InAl2AsSb2 (Cm) by DFT (PBE) => average electron effective mass 0.04 m_0
WMoS3Te (Pm) by r2SCAN+rVV10 (remark: doubtful) => average electron effective mass 0.67 m_0
ordered In0.25Ga0.75Se (Cm), sheet, 2L by PBE+D3 => average electron effective mass 0.14 m_0
ordered In0.25Ga0.75N (Cm) by r2SCAN meta-GGA => average electron effective mass 0.14 m_0
NaAg3Ta2Sb2O12 (R3) by DFT (PBE) (remark: doubtful) => average electron effective mass 0.48 m_0
SnO2 (tin oxide) (P63mc), sheet, 3L by DFT-LDA => average electron effective mass 0.27 m_0
Mg4AsCl5 (P-62m) by SCAN => average electron effective mass 0.32 m_0
As2Se3 (P21/c) by r2SCAN meta-GGA (remark: doubtful: the k-points may have missed a band edge, or a crossing of bands) => average electron effective mass 0.53 m_0; vs experimental value: As2Se3 (phase not stated): electron mass 0.36 m_e
BaSrHf2O6 (barium strontium hafnium oxide) (Cmmm) by DFT (PBE) => average electron effective mass 0.49 m_0
Au3AsS3 (R3c) by LAK => average electron effective mass 0.33 m_0
YInGa2O6 (R3) by DFT (PBEsol) => average electron effective mass 0.28 m_0
Na4SiGeS5O (Cm) by DFT (PBE) => average electron effective mass 0.52 m_0
Cs2SnPbCl3Br3 (Pm) by DFT (PBE) => average electron effective mass 0.22 m_0
LiAg3Mg2C4O12 (P1) by r2SCAN+rVV10 => average electron effective mass 0.71 m_0
KRb3F2Cl2 (Pm) by PBE+D3(BJ) => average electron effective mass 0.49 m_0
ScAlO3 (scandium aluminum oxide) (R3c) by DFT (PBE) => average electron effective mass 3.28 m_0
BaPbSr2Hf4O12 (I4/mmm) by DFT (PBEsol) => average electron effective mass 0.79 m_0
Li4Ta3NbO12 (R3) by DFT (PBEsol) (remark: doubtful) => average electron effective mass 1.14 m_0
Li2GeWO6 (R-3) by DFT-LDA => average electron effective mass 0.83 m_0
LaGe2TaO8 (I-4m2) by DFT (PBEsol) => average electron effective mass 0.42 m_0
Ga4AlP2As3 (R3m) by r2SCAN meta-GGA => average electron effective mass 0.12 m_0
BiSbS2I2 (Pmn21) by PBE+D3(BJ) => average electron effective mass 0.33 m_0
SnSSe (P3m1), sheet, 1 layer by DFT-LDA => average electron effective mass 0.32 m_0
4H-PbI2 (P63mc), sheet, 1-layer slab by PBEsol+D3(BJ) => average electron effective mass 0.27 m_0
ScAgP2S6 (P-31c), sheet, 2L by PBE+D3(BJ) => average electron effective mass 3.66 m_0
Ba2SrHf3O9 (barium strontium hafnium oxide) (Cmmm) by DFT (PBEsol) => average electron effective mass 0.46 m_0
ScIn2GaO6 (scandium indium gallium oxide) (R3) by WC => average electron effective mass 0.26 m_0
Zn6Se2STe3 (P31m) by WC => average electron effective mass 0.12 m_0
Al6Sb2PAs3 (Cm) by DFT (PBE) => average electron effective mass 0.12 m_0
Sb2Te3 (R-3m), sheet, 2L by PBE+D3(BJ) => average electron effective mass 0.09 m_0
Cd2ZnSeTe2 (Imm2) by r2SCAN meta-GGA => average electron effective mass 0.10 m_0
Ag2As2S3Se3 (Cm) by DFT (PBE) (remark: doubtful: the gap is so narrow that the bands may be inverted) => average electron effective mass 0.17 m_0